Computed values

Task: estimate the PET-MAD-S 1.6 (machine-learned potential) result for orthorhombic AlSc2N3 (Immm, no. 71).
Answer: mean atomic volume 10 Å³ per atom

Q: What does LDA give for In3Ga2P3As2 (Imm2)?
A: The mean atomic volume is 24 Å³ per atom.